Computed values

- FeGa4Al (space group #140): r2SCAN volume per atom 15.8 Å3/atom
- LiAgInF5 (space group #15): r2SCAN volume per atom 14.2 Å3/atom